Calculated properties

formula & symmetry & theory & remark & smallest vertical gap relative to the band gap E$_g$, both from DD-r2SCANH [eV] \\
\hline
RbK2Tl2In2I7 & I4/mmm & DD-r2SCANH with spin-orbit coupling & - & 0.00 \\
rhombohedral GaTe & R3m, No. 160 & DD-r2SCANH with spin-orbit coupling & - & 0.52 \\
triclinic MgCdGe$_2$AsP$_3$ & P1, No. 1 & DD-r2SCANH with spin-orbit coupling & - & 0.00 \\
trigonal InAl$_2$Sb$_3$ & P3m1, No. 156 & DD-r2SCANH with spin-orbit coupling & - & 0.02 \\
orthorhombic MgIn$_2$S$_4$ & Pnma, No. 62 & DD-r2SCANH with spin-orbit coupling & - & 0.00 \\
tetragonal Zn$_3$Sn$_3$As$_2$P$_4$ & I-42d, No. 122 & DD-r2SCANH with spin-orbit coupling & - & 0.00 \\
PbFCl-type SmOCl & - & DD-r2SCANH & 4f levels left out & 0.00 \\
monoclinic KUVO$_6$ & P2$_1$/c, No. 14 & DD-r2SCANH with spin-orbit coupling & - & 0.00 \\
triclinic YWO$_4$ & P-1, No. 2 & DD-r2SCANH with spin-orbit coupling & - & 0.10 \\
cubic ordered Hg$_{0.25}$Cd$_{0.75}$Te & P-43m, No. 215 & DD-r2SCANH with spin-orbit coupling & - & 0.00 \\
Cd3SF4 & R-3m & DD-r2SCANH with spin-orbit coupling & - & 0.00 \\
Al4O2(BO4)(BO3) & Cmc21 & DD-r2SCANH & - & 0.02 \\
GeMoSi2Te3O2F16 & C2 & DD-r2SCANH with spin-orbit coupling & - & 0.00 \\
tetragonal LiCuAl$_2$Se$_4$ & I-4, No. 82 & DD-r2SCANH with spin-orbit coupling & - & 0.00 \\
trigonal Al$_2$WO$_6$ & P-31m, No. 162 & DD-r2SCANH with spin-orbit coupling & - & 0.51 \\
orthorhombic Be$_3$WN$_4$ & Pmn2$_1$, No. 31 & DD-r2SCANH with spin-orbit coupling & - & 0.31 \\